Simulation summary

## TiVN2 in I41/amd, spin-paired calculation
r²SCAN results
density ρ: 5.82 g/cm³
cohesive energy per atom: 6.28 eV per atom
electronic DOS g(EF): 0.65 per eV per atom

## Rb2AgHgF6 in I4/m
r²SCAN results
formation energy: -2.11 eV per atom

## wurtzite ZnS
the Wannier-Mott model (on r2SCAN's masses and permittivity) results
calculated Eb of the optical-gap exciton: 0.07 eV

## Li3Fe2O5 in C2/m
r2SCAN+U results
remark: the magnetic order is undecided
magnetic moment per atom: 0.90 Bohr magnetons per atom